| crystal | system | method | remark | result |
|---|---|---|---|---|
| clean TiN(100) | ordered monolayer of the thiol C6H6S (R-SH → RS* + ½ H2, R = phenyl), 3.74 molecules per nm², 1 per cell | optB88-vdW on rev-vdW-DF2 geometries | not checked against measurements | SAM formation energy per molecule vs the unfunctionalized surface and gas-phase precursor (negative if exothermic) -1.78 eV |
| clean Cu(100) | ordered monolayer of the phosphonic acid C10H6F17O3P (R-PO(OH)2 → RPO3* + H2, R = 1H,1H,2H,2H-perfluorodecyl), 2.25 molecules per nm², 1 per cell | optB88-vdW on rev-vdW-DF2 geometries | not checked against measurements | SAM formation energy per molecule vs the unfunctionalized surface and gas-phase precursor (negative if exothermic) -2.39 eV |
| bare monoclinic HfO2(001) | ordered monolayer of the phosphonic acid C18H39O3P (R-PO(OH)2 → RPO3H* + H*, R = octadecyl, H* on a surface anion), 3.79 molecules per nm², 1 per cell | rev-vdW-DF2 | not checked against measurements | SAM formation energy per molecule vs the unfunctionalized surface and gas-phase precursor (negative if exothermic) -4.87 eV; area-normalised energy of reaction between the uncoated substrate and the vapour (negative when exothermic) -18.5 eV/nm² |
| clean Mo(110) | ordered monolayer of the carboxylic acid C12H24O2 (R-COOH → RCOO* + ½ H2, R = undecyl), 4.77 molecules per nm², 1 per cell | BEEF-vdW on rev-vdW-DF2 geometries | not checked against measurements; a carboxylate has bent over, and binds through its carbon too | SAM formation energy per molecule vs the unfunctionalized surface and gas-phase precursor (negative if exothermic) -2.38 eV |
| bare rutile TiO2(110) | ordered monolayer of the thiol C8H18S (R-SH → RS* + H*, R = octyl, H* on a surface anion), 5.23 molecules per nm², 2 per cell | optB88-vdW on rev-vdW-DF2 geometries | not checked against measurements; sensitive to the slab's thickness; not every molecule is bonded to the surface; protons moved, so the layer isn't quite the equation's product | SAM formation energy per molecule vs the unfunctionalized surface and gas-phase precursor (negative if exothermic) -1.55 eV |
| clean Ru(0001) | ordered monolayer of the carboxylic acid C12H24O3 (R-COOH → RCOO* + ½ H2, R = 11-hydroxyundecyl), 4.54 molecules per nm², 2 per cell | BEEF-vdW on rev-vdW-DF2 geometries | not checked against measurements | SAM formation energy per molecule vs the unfunctionalized surface and gas-phase precursor (negative if exothermic) -1.67 eV; surface work function prior to functionalisation 5.23 eV |
| clean α-Al₂O₃(0001) surface | ordered monolayer of the phosphonic acid C11H25O4P (R-PO(OH)2 → RPO3H* + H*, R = 11-hydroxyundecyl, H* on a surface anion), 2.56 molecules per nm², 1 per cell | BEEF-vdW on rev-vdW-DF2 geometries | not checked against measurements; protons moved, so the layer isn't quite the equation's product; includes a rearrangement of the surface | SAM formation energy per molecule vs the unfunctionalized surface and gas-phase precursor (negative if exothermic) -4.72 eV |
| clean Cu₂O(111) | ordered monolayer of the alcohol C10H5F17O (R-OH → RO* + H*, R = 1H,1H,2H,2H-perfluorodecyl, H* on a surface anion), 1.61 molecules per nm², 1 per cell | rev-vdW-DF2 | not checked against measurements; a non-stoichiometric surface may be more stable; protons moved, so the layer isn't quite the equation's product; includes a rearrangement of the surface; the reference surface relaxed to a lower form | SAM formation energy per molecule vs the unfunctionalized surface and gas-phase precursor (negative if exothermic) -1.74 eV; area-normalised energy of reaction between the uncoated substrate and the vapour (negative when exothermic) -2.8 eV/nm² |
| bare W(110) | ordered monolayer of the amine C10H6F17N (R-NH2 → RNH2*, R = 1H,1H,2H,2H-perfluorodecyl), 3.54 molecules per nm², 1 per cell | BEEF-vdW on rev-vdW-DF2 geometries | not checked against measurements | SAM formation energy per molecule vs the unfunctionalized surface and gas-phase precursor (negative if exothermic) -1.81 eV; surface work function prior to functionalisation 5.05 eV |
| bare (-111)-oriented monoclinic ZrO₂ surface | ordered monolayer of the thiol C18H38S (R-SH → RS* + H*, R = octadecyl, H* on a surface anion), 2.25 molecules per nm², 1 per cell | rev-vdW-DF2 | not checked against measurements | SAM formation energy per molecule vs the unfunctionalized surface and gas-phase precursor (negative if exothermic) -2.87 eV; area-normalised energy of reaction between the uncoated substrate and the vapour (negative when exothermic) -6.5 eV/nm² |